compound, symmetry, system, theory, remark, result
IrAlO4, I41md, -, r2SCAN-L, -, density of electronic states g(E) within roughly 0.4 eV on either side of the Fermi level 0.326 states/eV per atom
Fe7Pt2Co5, P4/mmm, at 3 GPa, GGA-PBEsol, -, density of electronic states g(E) within roughly 0.4 eV on either side of the Fermi level 0.847 states/eV per atom; spin polarization ratio near the Fermi energy -51.61 %; largest single-site spin moment (m_max) 2.748 Bohr magnetons
GdLa3O, P4/mmm, -, HSE06 hybrid DFT, -, density of electronic states g(E) within roughly 0.4 eV on either side of the Fermi level 0.736 states/eV per atom; G_VRH 27.57 GPa; Young's modulus E in the Hill approximation 69.44 GPa; elastic constant C11 67.42 GPa; elastic constant C12 38.84 GPa; elastic constant C13 36.32 GPa
cubic perovskite BaBiO3, -, -, GGA-PBEsol, "doubtful: the cells may differ in a second way, such as a distortion that only some of them made, so their differences needn't come from the stated change", density of electronic states g(E) within roughly 0.4 eV on either side of the Fermi level 0.150 states/eV per atom
Ir2Ga5, C2/c, "-3% uniaxial deformation along [010], cell otherwise fixed", r2SCAN meta-GGA, -, density of electronic states g(E) within roughly 0.4 eV on either side of the Fermi level 0.168 states/eV per atom; strain-induced change in total energy 10.71 meV per atom; applied uniaxial stress (σ > 0 for tension) -7.237 GPa
η-Mn3N2, I4/mmm, ferromagnetic, AM05, -, density of electronic states g(E) within roughly 0.4 eV on either side of the Fermi level 0.808 states/eV per atom; spin polarization ratio near the Fermi energy -3.95 %
RuTaO4, P2/c, -, PBEsol+SOC, -, density of electronic states g(E) within roughly 0.4 eV on either side of the Fermi level 0.466 states/eV per atom; largest single-site spin moment (m_max) 0.790 Bohr magnetons; maximum magnitude of the site-projected orbital moment 0.072 Bohr magnetons
4Hb-TaS2, P63/mmc, +1.5% biaxial strain in the (0001) plane, r2SCAN+rVV10, -, density of electronic states g(E) within roughly 0.4 eV on either side of the Fermi level 0.530 states/eV per atom
MgTa5O12, C2, keeping the MgV5O12 lattice, r2SCAN meta-GGA, -, density of electronic states g(E) within roughly 0.4 eV on either side of the Fermi level 0.151 states/eV per atom
Fe3Co2PtNi6, Pm, -, SCAN, -, density of electronic states g(E) within roughly 0.4 eV on either side of the Fermi level 0.764 states/eV per atom; spin polarization ratio near the Fermi energy -59.86 %; largest single-site spin moment (m_max) 3.046 Bohr magnetons
ordered Zr0.75Hf0.25Sb0.5As0.5, P-6m2, -, HSE06 hybrid DFT, -, density of electronic states g(E) within roughly 0.4 eV on either side of the Fermi level 0.242 states/eV per atom
FeRu5Sn6, C2/m, -, BEEF-vdW, -, density of electronic states g(E) within roughly 0.4 eV on either side of the Fermi level 0.838 states/eV per atom; spin polarization ratio near the Fermi energy -23.48 %; largest single-site spin moment (m_max) 2.680 Bohr magnetons
Y3ScPt4Ag4, Cm, under uniaxial strain of +2.4% in the [100] direction, GGA-PBEsol, -, density of electronic states g(E) within roughly 0.4 eV on either side of the Fermi level 0.476 states/eV per atom; strain-induced change in total energy 3.373 meV per atom; applied uniaxial stress (σ > 0 for tension) 2.257 GPa
Zr2IrCo, R-3m, shear strain of +1.5% between the [110] and [001] directions, BEEF-vdW, -, density of electronic states g(E) within roughly 0.4 eV on either side of the Fermi level 0.719 states/eV per atom; largest single-site spin moment (m_max) 1.209 Bohr magnetons
ordered WVSe1.5Te2.5, P3m1, -, r2SCAN+rVV10, -, density of electronic states g(E) within roughly 0.4 eV on either side of the Fermi level 0.261 states/eV per atom; spin polarization ratio near the Fermi energy 16.65 %; largest single-site spin moment (m_max) 1.162 Bohr magnetons
WTi2IrO8, Cmm2, under uniaxial strain of +1.5% in the [001] direction, WC, -, density of electronic states g(E) within roughly 0.4 eV on either side of the Fermi level 0.276 states/eV per atom